AgHgSbS3 in Cc, on the lattice of AgHgAsS3 / DFT-r2SCAN / average electron effective mass 0.72 m0
SnS₂ in I-42d, +1.2% shear strain between [001] and [110] / DFT (LDA) / average electron effective mass 0.21 m0
SnWO₅ in I4mm, at 6 GPa / DFT (LDA) (remark: doubtful) / average electron effective mass 1.19 m0
LuScSi₂S₇ in C2, at 8 GPa / PW91 / average electron effective mass 0.71 m0
ordered Ba₀.₅Sr₀.₅Mg₂Bi₂ in P-3m1, +2.4% uniaxial strain along [1-100] / GLLB-SC / average electron effective mass 0.07 m0
Li₂SiO₃ in Cmc2₁, -2.4% biaxial strain in the (001) plane / DFT (LDA) / average electron effective mass 0.57 m0
InAu₇O₄ in C2/m / DFT-r2SCAN (remark: doubtful) / average electron effective mass 0.37 m0
ordered Sn₀.₂Si₀.₈C in Imm2, +0.5% biaxial strain in the (001) plane / DFT-PBEsol (remark: doubtful) / average electron effective mass 0.29 m0
GaAlO₃ in R3c / DFT-PBE / average electron effective mass 0.32 m0
LaScNb₂O₈ in C2 / DFT-PBEsol / average electron effective mass 1.31 m0
InGaAlSb₃ in P1, P1 order with 62% unlike pairs / DFT-PBEsol (remark: doubtful: the gap is so narrow that the bands may be inverted) / average electron effective mass 0.02 m0
Ba₃B₂As₄ in P2₁2₁2₁ / DFT-r2SCAN (remark: doubtful) / average electron effective mass 0.78 m0
HfGeSi₂O₈ in P3m1 / AM05 / average electron effective mass 0.79 m0
CaSc₂TiO₆ in Imm2 / DFT-PBE (remark: doubtful) / average electron effective mass 3.79 m0
ordered SrHf₀.₅Ti₀.₅O₃ in I4/m / DFT-PBE (remark: doubtful) / average electron effective mass 0.81 m0
Mg2InAl3O8 in Cm, -2.4% biaxial strain in the (100) plane, other dimensions held / PBEsol+D3(BJ) / average electron effective mass 0.36 m0